At the LDA level, Y3Ru3Ga8 (C2/m) shows a density of states N(E) averaged over approximately EF ± 0.4 eV of 0.540 states/eV per atom.
According to r²SCAN, ScPt2Ge (Cmcm) has a density of states N(E) averaged over approximately EF ± 0.4 eV of 0.283 states/eV per atom, an arithmetic mean of the Voigt and Reuss shear moduli of 61.62 GPa, a Young's modulus (Voigt–Reuss–Hill average) of 165.0 GPa, a Poisson's ratio (Hill) of 0.339, a polycrystalline P-wave velocity of 4.467 km s⁻¹ and a shear sound speed (polycrystalline) of 2.205 km s⁻¹.
According to TM, neutral V_Cu in Cu6NbO8 (Fm-3m) (30-atom simulation cell) has a density of states N(E) averaged over approximately EF ± 0.4 eV of 0.406 states/eV per atom.
According to LDA, a neutral Si-on-Al antisite in NaAlSi (P4/nmm) (24-atom cell) has a density of states N(E) averaged over approximately EF ± 0.4 eV of 0.172 states/eV per atom.
According to r²SCAN, Sr2IrBiO6 (P-1) (remark: not the ground state; doubtful) has a density of states N(E) averaged over approximately EF ± 0.4 eV of 0.306 states/eV per atom, a spin polarisation near the Fermi level of -70.38 %, an arithmetic mean of the Voigt and Reuss shear moduli of 36.10 GPa, a Young's modulus (Voigt–Reuss–Hill average) of 99.32 GPa, a highest Gamma-point phonon wavenumber of the calculated cell of 661.3 cm⁻¹ and a maximum local spin moment of 0.976 μB.
According to LDA (VWN), Hf (hafnium metal) (Im-3m) has a density of states N(E) averaged over approximately EF ± 0.4 eV of 1.913 states/eV per atom.
According to HISS, neutral Nb_Mo (next to 3 C and 3 N) in NbMo3C2N2 (P-6m2) (32-atom simulation cell) has a density of states N(E) averaged over approximately EF ± 0.4 eV of 0.185 states/eV per atom.
At the HSE06 level, a neutral N interstitial in Ag14GaGe (Amm2) (32-atom cell) shows a density of states N(E) averaged over approximately EF ± 0.4 eV of 0.230 states/eV per atom.
According to r²SCAN+SOC, neutral V_Au (12-fold site) in Au5AgGa (P4/mmm) (28-atom simulation cell) has a density of states N(E) averaged over approximately EF ± 0.4 eV of 0.309 states/eV per atom.
At the PBEsol level, Sc2Co3CuAu3 (Cm) shows a density of states N(E) averaged over approximately EF ± 0.4 eV of 0.747 states/eV per atom, a spin polarisation near the Fermi level of -36.47 % and a maximum local spin moment of 1.428 μB.
At the r²SCAN+SOC level, Ca_Mg (4-fold site) in Mg9Si5 (P63/m) (1 out of 18) shows a density of states N(E) averaged over approximately EF ± 0.4 eV of 0.067 states/eV per atom.
At the r²SCAN level, Ta2Nb3VGe4 (Amm2) shows a density of states N(E) averaged over approximately EF ± 0.4 eV of 0.575 states/eV per atom and an enthalpy of mixing ΔH_mix from the P4/mbm end members TaNb2Ge2 and TaV2Ge2 of 11.37 meV per atom.
According to r²SCAN-L, Ca2ScPd4Ge3 (P-4m2) has a density of states N(E) averaged over approximately EF ± 0.4 eV of 0.577 states/eV per atom.
According to r²SCAN, neutral O_i in SrInBi2 (P4/mmm) (32-atom simulation cell) has a density of states N(E) averaged over approximately EF ± 0.4 eV of 0.436 states/eV per atom.
At the vdW-DF-cx level, RuRhAlSi (F-43m) shows a density of states N(E) averaged over approximately EF ± 0.4 eV of 0.345 states/eV per atom.
According to r²SCAN, neutral v_V (site 2 of 3) in V3Rh5 (Amm2) (32-atom simulation cell) (remark: doubtful: the cells may be in different spin or electronic states, so their differences needn't come from the stated change) has a density of states N(E) averaged over approximately EF ± 0.4 eV of 0.818 states/eV per atom and a total magnetization of the cell of 10.38 μB.
According to r²SCAN, Nb_Zr (8-fold site) in Zr5Si3N (P63/mcm) (1 out of 20) has a density of states N(E) averaged over approximately EF ± 0.4 eV of 0.375 states/eV per atom.
According to optPBE-vdW, neutral V_C in Zr4CuC2N (R-3m) (32-atom simulation cell) (remark: doubtful: the cells may differ in a second way, such as a distortion that only some of them made, so their differences needn't come from the stated change) has a density of states N(E) averaged over approximately EF ± 0.4 eV of 0.529 states/eV per atom.
According to r²SCAN, Pt_Ni (4-fold site) in Y2Ni3MnGe4 (C222) (1 out of 9) (remark: not the ground state) has a density of states N(E) averaged over approximately EF ± 0.4 eV of 0.439 states/eV per atom, a spin polarisation near the Fermi level of -0.87 %, a total magnetization of the cell of 11.06 μB and a maximum local spin moment of 3.750 μB.
At the HSE06 level, 6H-BaFeO3 (P63/mmc) (remark: doubtful: the cells may differ in a second way, such as a distortion that only some of them made, so their differences needn't come from the stated change) shows a density of states N(E) averaged over approximately EF ± 0.4 eV of 0.147 states/eV per atom, a spin polarisation near the Fermi level of 99.95 % and a maximum local spin moment of 4.001 μB.
At the PBEsol level, neutral Ge_i in SnGeSi4 (P-3m1) (36-atom simulation cell) shows a density of states N(E) averaged over approximately EF ± 0.4 eV of 0.158 states/eV per atom.
At the AM05 level, O substituting for N (site 2 of 2) in Ta2N (P-31m) (1 in 9) shows a density of states N(E) averaged over approximately EF ± 0.4 eV of 0.429 states/eV per atom.
At the HSE06 level, neutral Ti_Zr in ZrTi3N2 (Amm2) (24-atom simulation cell) shows a density of states N(E) averaged over approximately EF ± 0.4 eV of 0.375 states/eV per atom.
At the HSE06 level, Hf substituting for Zr (13-fold site) in Zr6CoIn2 (P-62m) (1 in 18) shows a density of states N(E) averaged over approximately EF ± 0.4 eV of 0.864 states/eV per atom.
According to HSE06, Zn_V in A15 V3Pd (Pm-3n) (4.17% Zn doping) has a density of states N(E) averaged over approximately EF ± 0.4 eV of 0.765 states/eV per atom.
According to HSE06, a neutral O vacancy (site 4 of 4) in Ag3As2O8 (P-1) (26-atom cell) has a density of states N(E) averaged over approximately EF ± 0.4 eV of 0.155 states/eV per atom.
At the PBEsol level, Ir_Pt in PtMn (P4/mmm) (1 out of 16) (remark: doubtful: the run may have ended in a false, metastable or unconverged electronic or spin state) shows a density of states N(E) averaged over approximately EF ± 0.4 eV of 0.737 states/eV per atom and a maximum local spin moment of 3.465 μB.
At the PBEsol level, Cr3W4CN6 (P3m1) shows a density of states N(E) averaged over approximately EF ± 0.4 eV of 0.623 states/eV per atom.
At the HSE06 level, a neutral Hf-on-Pd antisite (site 4 of 4) in Hf2Pd9Sn (P4/mmm) (24-atom cell) shows a density of states N(E) averaged over approximately EF ± 0.4 eV of 0.249 states/eV per atom.
At the r²SCAN+SOC level, In_Au (8-fold site) in MgAu6 (P4/mmm) (1 out of 24) shows a density of states N(E) averaged over approximately EF ± 0.4 eV of 0.289 states/eV per atom.
At the HSE06 level, neutral V_Au (site 2 of 2) in Mg2Sc2Au2AgZn (P-4m2) (32-atom simulation cell) shows a density of states N(E) averaged over approximately EF ± 0.4 eV of 0.448 states/eV per atom.
At the r²SCAN-L level, Rh3NiB2 (C2/m) shows a density of states N(E) averaged over approximately EF ± 0.4 eV of 0.614 states/eV per atom.